r2SCAN+rVV10 run on a free-standing (001) film of 6 cation layers cut from monoclinic (P21/c) HfO2, with 1 HCl taken up on each face per 26 Å² cell (remark: not checked against measurements) finished: mean bond distance from surface O to its 4 nearest-neighbor cations = 2.19 Å, mean Bader charge of 4-coordinate oxygen at the surface = -1.35 e, ⟨M–OH⟩ bond length for surface OH shared by 2 metal centers = 2.13 Å, mean QTAIM charge of surface OH with 2 nearest-neighbour cations = -0.66 e